C6N2Nb4Ta3V in Cm
functional: MACE-MPA-0 (machine-learned potential)
bulk modulus B0: 295 GPa